Simulation summary

According to transition-state theory on ωB97M-V//r2SCAN+rVV10, the reaction O-[C3H9Si]* + Zr(NMe2)4 → O-Zr(NMe2)3* + [C3H9Si]NMe2 (Zr(NMe2)4 = tetrakis(dimethylamido)zirconium) at a full inhibitor layer of (dimethylamino)trimethylsilane (bound by SiMe3(NMe2) + H* → SiC3H9* + C2H7N; 2.8 per nm²) on amorphous SiO2 with 4.1 OH/nm² (cell footprint 1.45 nm², gas pressure set to 10 Pa) (remark: not checked against measurements; one patch of a glass that a learned potential made; the slab has a lower form; with estimated vibrations) has a log10 of the forward rate constant from the adsorbed state (s⁻¹) at 250 °C of -12.3.